| Crystal | Space group | Method | Volume [Å³/atom] |
|---|---|---|---|
| C14H16N2NiO6 | P21/c, No. 14 | r2SCAN+rVV10 | 8 |
| Sr2FeAlO6 | Fm-3m, No. 225 | r2SCAN+U | 11 |
| La2Au4ZnGa3 | P-4m2, No. 115 | DFT (r2SCAN) | 21 |
| La8Rh3Pt2 | C2/m, No. 12 | DFT (r2SCAN) | 32 |